DFT results

DFT (r2SCAN) gives the (010) surface plane of praseodymium monosilicide in Pnma a work function of 3.09 eV.
DFT (r2SCAN) predicts that the (10-10) surface plane of Zr5Sn3B (zirconium tin boride) in P6_3/mcm has a work function of 4.33 eV.
r2SCAN+rVV10 predicts that the (111) surface of C54 TiGe2 in Fddd has a work function of 4.47 eV.
DFT (r2SCAN) gives the (231) surface plane of Ti-Pb compound Ti4Pb in I4/m a work function of 4.01 eV.
DFT (r2SCAN) gives the (110) surface plane of inverse perovskite Ca3TlN a work function of 2.44 eV.
DFT (PBEsol) predicts that the (221) surface of Y2MgGe2 in P4/mbm has a work function of 3.65 eV.
r2SCAN+rVV10 predicts that the (210) surface plane of Li-Rh-Al compound LiRhAl2 in Fm-3m has a work function of 3.59 eV.
DFT (r2SCAN) gives the (111) surface plane of Ti6Ga2O (titanium gallium oxide) in Fm-3m a work function of 4.33 eV.
When Cu3Ge (Pmmn) is measured, the work function is 4.47 eV (epitaxial film on sapphire, average value, Kelvin probe force microscopy). DFT (r2SCAN) predicts that the (001) surface plane of epsilon1-copper germanide in Pmmn has a work function of 4.63 eV.
DFT (r2SCAN) gives the (20-3) surface plane of V32N3 (vanadium nitride) in P2/m a work function of 3.81 eV.
DFT (r2SCAN) gives the (110) surface plane of Fe-Ni compound FeNi8 in I4/mmm a work function of 4.78 eV.
DFT (r2SCAN) gives the (110) surface plane of Ta-Cr-Re compound Ta2CrRe in Fm-3m a work function of 4.78 eV.
DFT (r2SCAN) predicts that the (211) surface of MgNiIn4 in I4/mcm (no spin) has a work function of 3.90 eV.
DFT (r2SCAN) gives the (111) surface plane of Mn-Pd-Au compound Mn2Pd7Au3 in Fmmm a work function of 4.80 eV.
DFT (r2SCAN) predicts that the (100) surface plane of Sc-Mn-Ir compound Sc2Mn3Ir in C2/m has a work function of 3.62 eV.
DFT (r2SCAN) predicts that the (110) surface plane of Ba2Ru3O10 (barium ruthenium oxide) in C2/m has a work function of 5.78 eV.